Calculated properties

* Ag4CuAl5 (P-6m2, no. 187): r²SCAN+SOC calculated band gap 0.00 eV
* AgCuIn2SeS3 (P1, no. 1): AK13 calculated band gap 0.95 eV